SevenNet-0 (machine-learned potential) predicts that a neutral Sc-on-Li antisite in LiScTi2O6 in R3 (40-atom cell, from the pure elements) has a defect formation energy of -2.01 eV.